Computed values

At the HSE06 hybrid DFT level, Zr on Hf's site next to a vacancy of O in HfO2 [Pca21] (charge -1, spin 1/2, on the O site with 4 Hf at a mean 2.18 Å, about C1 symmetry, nucleus: O with 3 Hf at 2.02 to 2.17 Å, 5.48 Å from the atom with the most spin) (remark: the electron may be partly the host's own) shows an isotropic ¹⁷O hyperfine coupling a of -6.70 MHz, an axial ¹⁷O hyperfine coupling b (A∥ = a + 2b) of -0.85 MHz, a quadrupole coupling eQVzz/h of ¹⁷O of 1.77 MHz, a field-gradient asymmetry η of 0.59, a net spin on the atom (in its Voronoi cell) of 0.007 electrons and a net s spin on the atom (in its PAW sphere) of 0.001 electrons.

According to PBEsol on HSE06 geometries, the point defect Co_{Zr} in monoclinic zirconium dioxide [P2_1/c, monoclinic] (charge -2, spin 3/2, about C1 symmetry, nucleus: O with 2 Zr at 1.99 to 2.07 Å and 1 Co at 2.10 Å, 2.1 Å from the atom with the most spin) has an isotropic ¹⁷O hyperfine coupling a of -14.2 MHz, an axial ¹⁷O hyperfine coupling b (A∥ = a + 2b) of -2.94 MHz, a quadrupole coupling eQVzz/h of ¹⁷O of -1.72 MHz and a net spin on the atom (in its Voronoi cell) of 0.047 electrons.

At the DD-PBE0 on HSE06 geometries level, the (Mg_{Hf}–V_{O}) defect complex in ordered Hf0.5Zr0.5O2 [Pc, monoclinic] (polar orthorhombic phase, Hf and Zr in alternate (001) planes, charge +1, spin 1/2, on the O site with 2 Hf and 1 Zr at a mean 2.11 Å, about C1 symmetry, nucleus: O with 1 Mg at 2.06 Å, 2 Zr at 2.10 to 2.23 Å and 1 Hf at 2.21 Å, 2.84 Å from the atom with the most spin) (remark: this charge is never the stable one) shows an isotropic ¹⁷O hyperfine coupling a of -3.97 MHz, an axial ¹⁷O hyperfine coupling b (A∥ = a + 2b) of -4.05 MHz, a quadrupole coupling eQVzz/h of ¹⁷O of 1.11 MHz and a net spin on the atom (in its Voronoi cell) of 0.022 electrons.

According to PBEsol on HSE06 geometries, Si on Al's site next to Zr on Al's site in alpha-Al2O3 [R-3c] (charge +1, spin 1/2, about C1 symmetry, nucleus: O with 4 Al at 1.89 to 1.99 Å, 3.05 Å from the atom with the most spin) (remark: this charge is never the stable one) has an isotropic ¹⁷O hyperfine coupling a of -15.2 MHz, an axial ¹⁷O hyperfine coupling b (A∥ = a + 2b) of -1.26 MHz, a quadrupole coupling eQVzz/h of ¹⁷O of 2.32 MHz and a net spin on the atom (in its Voronoi cell) of 0.015 electrons.